Simulation summary

Sr2TiNbO6 (strontium titanium niobium oxide) in P4/mmm by LDA (VWN) → average DOS within approximately ±0.2 eV of the Fermi level 0.199 states/eV per atom